First-principles data

Calculations on La2 P4 Zn1 [P-4m2] with r2SCAN yield a plasma frequency of 4.41 eV, a v<sub>F</sub>,rms of 8.70 ×10⁵ m/s, a product of electrical resistivity ρ and carrier mean free path λ of 26.4 ×10⁻¹⁶ Ω m², a plasma frequency along the direction where it is lowest of 0.56 eV, a maximum plasma energy ħω_p of 5.38 eV and a figure of merit ρλ along the optimal transport axis of 17.7 ×10⁻¹⁶ Ω m².
With r2SCAN, we obtain for Ga3 Mg3 Pd2 [Cmcm] a plasma frequency of 5.98 eV, a v<sub>F</sub>,rms of 8.72 ×10⁵ m/s, a product of electrical resistivity ρ and carrier mean free path λ of 12.6 ×10⁻¹⁶ Ω m², a plasma frequency along the direction where it is lowest of 4.76 eV, a maximum plasma energy ħω_p of 6.58 eV and a figure of merit ρλ along the optimal transport axis of 10.7 ×10⁻¹⁶ Ω m².
Calculations on Mn1 Pt1 Si1 [P-6m2] with r2SCAN yield a plasma frequency of 5.69 eV, a v<sub>F</sub>,rms of 6.96 ×10⁵ m/s, a product of electrical resistivity ρ and carrier mean free path λ of 11.8 ×10⁻¹⁶ Ω m², a plasma frequency along the direction where it is lowest of 5.43 eV, a maximum plasma energy ħω_p of 6.17 eV and a figure of merit ρλ along the optimal transport axis of 8.77 ×10⁻¹⁶ Ω m².
With r2SCAN, we obtain for Ga1 In1 Mg1 Zr1 [Pmmm] a plasma frequency of 5.11 eV, a v<sub>F</sub>,rms of 8.22 ×10⁵ m/s, a product of electrical resistivity ρ and carrier mean free path λ of 16.6 ×10⁻¹⁶ Ω m², a plasma frequency along the direction where it is lowest of 4.87 eV, a maximum plasma energy ħω_p of 5.35 eV and a figure of merit ρλ along the optimal transport axis of 15.9 ×10⁻¹⁶ Ω m².